* bulk ZnTe (F-43m) in which 1.56% of the tellurium sites are occupied by antimony (impurity density 2.8×10²⁰ cm⁻³), ordered doping with neutral centers, lattice parameters constrained to undoped r2SCAN+rVV10 values, excluding spin-orbit coupling: LAK on r2SCAN geometries (remark: not checked against measurements; its carriers are neither clearly free nor bound) band velocity relative to the undoped band's (corrected for the array's band folding, valence band, at the level that one hole per dopant would reach) 0.85, spectral weight kept by the unfolded band (valence band, at the level that one hole per dopant would reach) 67 %, share of the band on Sb (valence band, at the level that one hole per dopant would reach) 14 %, share of the band on the replaced atom before doping (valence band, at the level that one hole per dopant would reach) 1.3 %
* vanadium-doped 2H-MoS₂ (P63/mmc) at a doping level of 5.8×10²⁰ atoms/cm³ (3.12% Mo-site substitution), non-SOC calculation, bulk layered phase, ordered array of charge-neutral dopants, undoped lattice constants from r2SCAN+rVV10: HSE06 on r2SCAN+rVV10 geometries (remark: not checked against measurements) band velocity relative to the undoped band's (corrected for the array's band folding, at the Fermi surface) 1.02, spectral weight kept by the unfolded band (at the Fermi surface) 82 %, share of the band on V (at the Fermi surface) 8.8 %, share of the band on the replaced atom before doping (at the Fermi surface) 2.1 %